- Si vacancy with added 3 H near the interface of SiO2 on the polar faces of 4H-SiC, d = 0.7 Å into 4H-SiC, interface 1: SiO2/Si-face 4H-SiC(0001): TASK (remark: one site in one model; shallow levels aren't counted) lowest-formation-energy charge state with the Fermi level at the valence band edge of 4H-SiC 0.00 e, q(E_F = E_C), 4H-SiC -1 e